DFT results

Formula  Case  Theory  Remark  Result
regular Si atom (as a self-trapping site) near the interface of HfO2/SiO2 on Si(001)  2.5 Å into amorphous SiO2 from interface 4, the lower (001) face of Si against SiO2, site bonded to 4 O  HSE06  one site in one model  net spin moment (charge state 0) 0.00 μB
oxygen vacancy with incorporated sulfur near the interface between amorphous HfO2 and the amorphous In2O3 beneath it  depth in a-HfO2 = 0.0 Å, relative to interface 1  HSE06  one site in one model; the defect moves or rebonds away from this site; its depth differs with its charge  net spin moment (charge state +5) 1 μB; length of the S atom's shortest bond, to O (charge state +5) 1.522 Å; intrinsic atomic orbital (IAO) charge of the S atom (charge state +5) 1.26 e; largest Hirshfeld spin of one atom, on S (charge state +5) 0.38 μB
S_N at a two-Si-backed N dangling-bond site near the interface of Si3N4 with the polar faces of GaN  amorphous Si3N4 on GaN(0001) (Ga face), interface no. 1, 5.4 Å from the interface into the Si3N4  HSE06  one site in one model  net spin moment (charge state 0) 0.00 μB; length of the S atom's shortest bond, to Si (charge state 0) 2.077 Å; intrinsic atomic orbital (IAO) charge of the S atom (charge state 0) -0.44 e
an O vacancy with added 2 F near the interface of amorphous ZrO2 on amorphous Al2O3  0.1 Å into the amorphous Al2O3 from interface 1  HSE06  one site in one model; its depth differs with its charge  net spin moment (charge state +1) 1 μB; largest Hirshfeld spin of one atom, on O (charge state +1) 0.52 μB
V_Si close to the interface between nitrided SiO2 and the polar faces of 4H-SiC  0.6 Å into the 4H-SiC from interface 1, the Si face, (0001), of 4H-SiC against nitrided SiO2, at a site bonded to 3 C + 1 N  HSE06  one site in one model; the defect moves or rebonds away from this site  net spin moment (charge state 0) 0.00 μB; shortest distance across the vacancy, N-C (charge state 0) 1.36 Å
interstitial O near the Si(001)/Si4O5N2 interface  0.5 Å into the amorphous Si4O5N2 from interface 1, bonded to 2 Si at charge 0  HSE06  one site in one model; the defect moves or rebonds away from this site  net spin moment (charge state 0) 0.00 μB; length of the O atom's shortest bond, to Si (charge state 0) 1.612 Å; intrinsic atomic orbital (IAO) charge of the O atom (charge state 0) -0.91 e
interstitially incorporated H close to where an amorphous HfO2 film meets a single layer of WSe2  site 0.3 Å deep in the WSe2 monolayer from interface 2, bound to 1 O (charge +1) or to 1 Se (charge -1)  HSE06+D3(BJ)  one site in one model  net spin moment (charge state 0) 1 μB; length of the H atom's shortest bond, to Se (charge state 0) 1.538 Å; intrinsic atomic orbital (IAO) charge of the H atom (charge state 0) 0.02 e; largest Hirshfeld spin of one atom, on W (charge state 0) 0.62 μB
interstitial-type O defect near the boundary of non-crystalline Al2O3 on non-crystalline In3GaZn2O8  depth 7.3 Å in a-In3GaZn2O8 from interface 2, q = +2: 1 In, 1 O and 1 Zn neighbours, q = -2: 2 In and 2 Zn neighbours  HSE06  one site in one model  net spin moment (charge state +2) 0.00 μB; length of the O atom's shortest bond, to O (charge state +2) 1.430 Å; intrinsic atomic orbital (IAO) charge of the O atom (charge state +2) -0.53 e
C on O's site with added H near the interface of amorphous SiO2 on β-Ga2O3(-201)  distance into β-Ga2O3 from interface 1: 3.2 Å  HSE06  one site in one model; the passivant doesn't stay bonded at the defect; its depth differs with its charge  net spin moment (charge state -1) 0.00 μB
an As vacancy near the interface of HfO2 on Ga-terminated GaAs(001)  1.8 Å into the GaAs from interface 1, the upper cation-terminated (001) face of GaAs against HfO2, at a site bonded to 4 Ga  HSE06  one site in one model  net spin moment (charge state +2) 1 μB; shortest distance across the vacancy, Ga-Ga (charge state +2) 4.01 Å; largest Hirshfeld spin of one atom, on Ga (charge state +2) 0.45 μB
an O vacancy with added H near the interface of monoclinic HfO2(001) on amorphous SiO2  6.2 Å into the amorphous SiO2 from interface 1  HSE06  one site in one model; the passivant doesn't stay bonded at the defect  net spin moment (charge state +3) 0.00 μB; length of the H atom's shortest bond, to O (charge state +3) 0.978 Å; intrinsic atomic orbital (IAO) charge of the H atom (charge state +3) 0.45 e
Ga on As's site near the interface of pseudomorphic In0.5Ga0.5As on InP(001)  3.8 Å into the In0.5Ga0.5As from interface 1, at a site bonded to 2 Ga + 2 In  HSE06  one site in one model  net spin moment (charge state +2) 0.00 μB; length of the Ga atom's shortest bond, to Ga (charge state +2) 2.442 Å; intrinsic atomic orbital (IAO) charge of the Ga atom (charge state +2) 0.05 e
interstitial H near the interface of Al2O3 on cation-terminated In0.5Ga0.5As(001)  7.3 Å into the In0.5Ga0.5As from interface 1, the upper cation-terminated (001) face of In0.5Ga0.5As against Al2O3, bonded to 1 As at charge +1, bonded to 1 Ga at charge -1  HSE06  one site in one model  net spin moment (charge state 0) 1 μB; length of the H atom's shortest bond, to As (charge state 0) 1.703 Å; intrinsic atomic orbital (IAO) charge of the H atom (charge state 0) -0.06 e; largest Hirshfeld spin of one atom, on As (charge state 0) 0.31 μB
an O vacancy with added 2 F near the interface of amorphous ZrO2 on amorphous SiO2  0.3 Å into the amorphous ZrO2 from interface 1  HSE06  one site in one model  net spin moment (charge state 0) 0.00 μB
O on N's site near the interface of Al2O3 on GaN(0001)  1.1 Å into the GaN from interface 2, the N face, (000-1), of GaN against Al2O3, at a site bonded to 1 Al + 3 Ga  HSE06  one site in one model  net spin moment (charge state -1) 0.00 μB; length of the O atom's shortest bond, to Al (charge state -1) 1.785 Å; intrinsic atomic orbital (IAO) charge of the O atom (charge state -1) -0.83 e
V_O near the HfO2/GaN(0001) interface  3.9 Å deep in a-HfO2 on N-face GaN (000-1), interface 2, 4 Hf neighbours  HSE06  one site in one model  net spin moment (charge state 0) 0.00 μB; shortest distance across the vacancy, Hf-Hf (charge state 0) 3.28 Å